DFT results

## orthorhombic Mg2SnZn2 (Cmmm)
r²SCAN results
colour CIELAB (L*): 90
colour CIELAB (a*): -2
colour CIELAB (b*): 0.00
colour CIELAB (C*): 2

## hexagonal CoNi (P-6m2)
r²SCAN results
colour CIELAB (L*): 88
colour CIELAB (a*): -4
colour CIELAB (b*): 2
colour CIELAB (C*): 5

## orthorhombic AuPd4 (Immm)
r²SCAN results
colour CIELAB (L*): 85
colour CIELAB (a*): 1
colour CIELAB (b*): 4
colour CIELAB (C*): 4

## Pd3Pt2Sb (Cmmm)
r²SCAN results
colour CIELAB (L*): 82
colour CIELAB (a*): 0.00
colour CIELAB (b*): 4
colour CIELAB (C*): 4

## trigonal BaCa2In2Sr (P-3m1)
r²SCAN results
colour CIELAB (L*): 79
colour CIELAB (a*): 0.00
colour CIELAB (b*): 17
colour CIELAB (C*): 17

## monoclinic Cu2MgY2 (C2/c)
r²SCAN results
colour CIELAB (L*): 85
colour CIELAB (a*): -1
colour CIELAB (b*): 17
colour CIELAB (C*): 17

## orthorhombic HfIn2 (Cmmm)
r²SCAN results
colour CIELAB (L*): 81
colour CIELAB (a*): 0.00
colour CIELAB (b*): 0.00
colour CIELAB (C*): 0.00

## tetragonal Ru5Sc2Si2Ti (P4/mbm)
r²SCAN results
colour CIELAB (L*): 77
colour CIELAB (a*): -1
colour CIELAB (b*): -1
colour CIELAB (C*): 1

## tetragonal As3GePt4Sr2 (P-4m2)
r²SCAN results
colour CIELAB (L*): 75
colour CIELAB (a*): 2
colour CIELAB (b*): 9
colour CIELAB (C*): 9

## monoclinic AlSe2TeY4 (P2/m)
r2SCAN+rVV10 results
colour CIELAB (L*): 67
colour CIELAB (a*): 2
colour CIELAB (b*): 7
colour CIELAB (C*): 7

## BiSb2As (R3m)
r2SCAN+rVV10 results
colour CIELAB (L*): 81
colour CIELAB (a*): -2
colour CIELAB (b*): -5
colour CIELAB (C*): 5

## Y2Ir3AlSi4 (P-4m2)
r²SCAN results
colour CIELAB (L*): 74
colour CIELAB (a*): 8
colour CIELAB (b*): 7
colour CIELAB (C*): 10